First-principles data

According to r2SCAN, Sr2Pd3Zn2 intermetallic (#12) has a permittivity at 633 nm (ε1) of -4.1 and a permittivity at 633 nm (ε2) of 9.3.

According to r2SCAN, samarium platinum germanide (SmPt2Ge2) (#129) has a permittivity at 633 nm (ε1) of -4.5 and a permittivity at 633 nm (ε2) of 13.

According to r2SCAN, neodymium platinum silicide (NdPt2Si2) (#129) has a permittivity at 633 nm (ε1) of -1.6 and a permittivity at 633 nm (ε2) of 11.

At the r2SCAN level, lanthanum magnesium iron carbide (La2MgFeC) (#123) shows a permittivity at 633 nm (ε1) of -1.6 and a permittivity at 633 nm (ε2) of 17.

According to r2SCAN, lanthanum platinum arsenide (LaPtAs) (#194) has a permittivity at 633 nm (ε1) of 7.8 and a permittivity at 633 nm (ε2) of 12.

According to r2SCAN, manganese platinum silicide (MnPtSi) (#187) has a permittivity at 633 nm (ε1) of 6.1 and a permittivity at 633 nm (ε2) of 18.

According to r2SCAN, NiPtCuGa intermetallic (#216) has a permittivity at 633 nm (ε1) of -1.7 and a permittivity at 633 nm (ε2) of 15.

At the r2SCAN level, Hf4Ga3 intermetallic (#191) shows a permittivity at 633 nm (ε1) of 3.5 and a permittivity at 633 nm (ε2) of 23.

According to r2SCAN, ZrRh3Ga2 intermetallic (#164) has a permittivity at 633 nm (ε1) of 7.7 and a permittivity at 633 nm (ε2) of 18.

According to r2SCAN, RhAl6 intermetallic (#63) has a permittivity at 633 nm (ε1) of -9.8 and a permittivity at 633 nm (ε2) of 39.

According to r2SCAN, strontium gold silicide (Sr2AuSi2) (#12) has a permittivity at 633 nm (ε1) of 7.8 and a permittivity at 633 nm (ε2) of 11.

According to r2SCAN, calcium iridium silicide (CaIr3Si2) (#191) has a permittivity at 633 nm (ε1) of -5.2 and a permittivity at 633 nm (ε2) of 10.